Computed values

VWMoMn (space group F-43m), Sb substituting for V, 1 in 8
functional: WC
remark: doubtful: the moment doesn't fit the electron count, so bands are partly filled on this k-mesh
total spin magnetic moment of the cell: 2.155 μ_B
max. atomic spin moment ms: 0.694 μ_B

Al1 B1 N1 P1 (space group P3m1), Si(B) center, substitution level 1/9
functional: SCAN
remark: doubtful
total spin magnetic moment of the cell: 0.245 μ_B
max. atomic spin moment ms: 0.008 μ_B

Ag3 S1 Se3 Ta1 (space group R3m), Mg(Ag) center, substitution level 1/12
functional: PBEsol
total spin magnetic moment of the cell: 0.926 μ_B
max. atomic spin moment ms: 0.183 μ_B

baddeleyite-type TiO2, Ge(O) center (3-fold site), 6.25% Ge-doped
functional: r2SCAN
total spin magnetic moment of the cell: 2 μ_B
max. atomic spin moment ms: 0.348 μ_B

Al2 Ba1 O8 Ti2 (space group P-3), Zn(Al) center, substitution level 1/4
functional: r2SCAN
total spin magnetic moment of the cell: 1 μ_B
max. atomic spin moment ms: 0.182 μ_B

Cu3 Ga4 In1 O8 (space group Pmm2), V(O)⁰ center (site 2 of 4), supercell size: 32 atoms
functional: r2SCAN
remark: doubtful
total spin magnetic moment of the cell: 0.249 μ_B
max. atomic spin moment ms: 0.014 μ_B

Ba2FeWO6 (space group Fm-3m), Au substituting for Fe, 1 in 4
functional: r2SCAN+rVV10
total spin magnetic moment of the cell: 12.64 μ_B
max. atomic spin moment ms: 3.804 μ_B

Nb2 O8 Ti1 Zn1 (space group P2), V(Nb)⁰ center (4-fold site), supercell size: 24 atoms
functional: OFR2
total spin magnetic moment of the cell: 5 μ_B
max. atomic spin moment ms: 0.856 μ_B

Cu1 O6 Ta2 (space group Immm), Al(Cu) center (site 2 of 2), substitution level 1/4
functional: r2SCAN
total spin magnetic moment of the cell: 2 μ_B
max. atomic spin moment ms: 0.547 μ_B

Nb2 O5 (space group C2/m), Pt(Nb) center, substitution level 1/8
functional: WC
total spin magnetic moment of the cell: 1 μ_B
max. atomic spin moment ms: 0.438 μ_B

Mg2 O4 Pd1 (space group Cmmm), Ir(Pd) center, substitution level 1/4
functional: PBEsol
total spin magnetic moment of the cell: 1 μ_B
max. atomic spin moment ms: 0.522 μ_B

YInO3 (space group P63cm), Mo substituting for In, 1 in 6
functional: r2SCAN
total spin magnetic moment of the cell: 1 μ_B